{"compound": "reaction Al(N(CH3)2)2* → Al(N(CH3)2)* + N(CH3)2* on Al-terminated θ-CuAl2(001) precovered with 13.7 O per nm²", "system": "A = 1.46 nm²", "method": "rev-vdW-DF2", "remark": "this method missed its lab check on clean surfaces' barriers; the surface itself rearranges; the layer rearranges into a lower form than its reference; the layer has a lower arrangement that the search missed; the saddle has no imaginary mode on a rigid slab; may include a further rebuilding of the surface", "reverse barrier referenced to the products adsorbed separately [eV]": 0.66}
{"compound": "surface reaction H₂(ads) + F(ads) → HF(ads) + H(ads) on Mo(110) bearing 10.7 preadsorbed F per nm²", "system": "A = 1.12 nm²", "method": "r2SCAN+rVV10//rev-vdW-DF2", "remark": "the same calculation in rev-vdW-DF2 missed its lab check on clean surfaces' barriers; an adsorbed state may be short-lived; the layer has a lower arrangement that the search missed", "reverse barrier referenced to the products adsorbed separately [eV]": 0.69}